Simulation summary

compound & space group & system & theory & result & expt. \\
\hline
low-temperature Mn₄Al₁₁ & - & no spin & DFT (r2SCAN) & theoretical density 4.19 g cm⁻³; cohesive energy 3.66 eV/atom; density of states at the Fermi energy 0.427 per eV per atom & - \\
RhSn & Pnma, orthorhombic & - & DFT (r2SCAN) & theoretical density 9.81 g cm⁻³; E_hull (compound itself excluded from the hull) -58 meV per atom; cohesive energy 4.84 eV/atom; density of states at the Fermi energy 0.39 per eV per atom & - \\
Bi₂Ge₃Se₆ & R3̄m, rhombohedral & - & vdW-DF-cx & theoretical density 6.76 g cm⁻³; E_hull (compound itself excluded from the hull) 8 meV per atom & - \\
CaMgZn & Amm2, orthorhombic & - & DFT (r2SCAN) & theoretical density 3.03 g cm⁻³; E_hull (compound itself excluded from the hull) 42 meV per atom; cohesive energy 1.94 eV/atom; density of states at the Fermi energy 0.56 per eV per atom & - \\
AgCuGa2O4 & P-6m2 & - & DFT (r2SCAN) & theoretical density 6.78 g cm⁻³; E_hull (compound itself excluded from the hull) 29 meV per atom; cohesive energy 4.41 eV/atom & - \\
Er₂RuIr₃ & P6₃/mmc, hexagonal & - & DFT (r2SCAN) & theoretical density 16.08 g cm⁻³; E_hull (compound itself excluded from the hull) -22 meV per atom; density of states at the Fermi energy 0.76 per eV per atom & - \\
Sc₂Ni₂₁B₆ & Fm3̄m, cubic & - & DFT (r2SCAN) & theoretical density 8.04 g cm⁻³; E_hull (compound itself excluded from the hull) -12 meV per atom; cohesive energy 5.29 eV/atom; density of states at the Fermi energy 0.51 per eV per atom & - \\
Hg₂Cd₂ZnTe₅ & C2, monoclinic & - & r2SCAN+rVV10 & theoretical density 6.65 g cm⁻³; E_hull (compound itself excluded from the hull) 5 meV per atom; cohesive energy 2.21 eV/atom & - \\
Zr₂CuSb₃ & P4̄m2, tetragonal & - & DFT (r2SCAN) & theoretical density 7.62 g cm⁻³; E_hull (compound itself excluded from the hull) 65 meV per atom; cohesive energy 4.33 eV/atom; density of states at the Fermi energy 0.44 per eV per atom & - \\
Sr₄BiAsO & I4mm, tetragonal & - & r2SCAN+rVV10 & theoretical density 5.23 g cm⁻³; E_hull (compound itself excluded from the hull) -1 meV per atom; cohesive energy 4.13 eV/atom & - \\
Na₂S & Pnma, orthorhombic & - & r2SCAN+rVV10 & theoretical density 2.08 g cm⁻³; E_hull (compound itself excluded from the hull) 29 meV per atom; cohesive energy 3.02 eV/atom & Na2S (Fm-3m): cohesive energy 2.94 eV per atom (heats of formation); Na2S (cubic, Fm-3m): density 1.856 g/cm³ (287 K) \\
MnAl5 & R-3c & - & DFT (r2SCAN) & theoretical density 3.51 g cm⁻³; E_hull (compound itself excluded from the hull) 49 meV per atom; cohesive energy 3.64 eV/atom; density of states at the Fermi energy 0.41 per eV per atom & - \\